[r2SCAN ΔSCF] amorphous indium zinc oxide with an atomic In:Zn ratio of 5:1, In atom (neighbours O at 2.06, 2.10, 2.12, 2.14 and 2.32 Å; nearest metal In at 3.16 Å; 2.47 Å from the defect) at an O vacancy (charge +2; the missing O was bonded to 3 In; nearest metals In at 2.3 Å, In at 2.5 Å, In at 2.8 Å, In at 3.2 Å and In at 3.2 Å) (remark: not checked against measurements; a learned potential made the glass; without the cell's charged background, about 0.2 eV higher per unit of positive charge): E_B(In 3d) − ⟨E_B(In 3d, defect-free film)⟩ = 0.59 eV
[HSE06 ΔSCF on r2SCAN geometries] amorphous In-Ga-Zn oxide (In:Ga:Zn = 3:1:1), In atom (with a share of the trapped electrons; neighbours O at 2.15, 2.15, 2.21, 2.26 and 2.29 Å; nearest metal Ga at 3.02 Å; 2.08 Å from the defect) at an O vacancy (charge 0; the missing O was bonded to 4 In; nearest metals In at 1.8 Å, In at 2.1 Å, In at 2.4 Å, In at 2.6 Å and In at 3.8 Å) (remark: not checked against measurements; a learned potential made the glass): E_B(In 3d) − ⟨E_B(In 3d, defect-free film)⟩ = -0.11 eV
[HSE06 ΔSCF on r2SCAN geometries] amorphous indium gallium oxide with an atomic In:Ga ratio of 2:1, In atom (neighbours O at 2.14, 2.14, 2.19, 2.20 and 2.39 Å; H at 1.78 Å; nearest metal In at 2.97 Å; 1.78 Å from the defect) at interstitial H (charge -1; as H on metal; nearest metals In at 1.8 Å, In at 1.9 Å, In at 2.9 Å, In at 3.0 Å and Ga at 3.7 Å) (remark: not checked against measurements; a learned potential made the glass; usually not the lowest form at this charge; without the cell's charged background, about 0.2 eV higher per unit of positive charge): E_B(In 3d) − ⟨E_B(In 3d, defect-free film)⟩ = -0.40 eV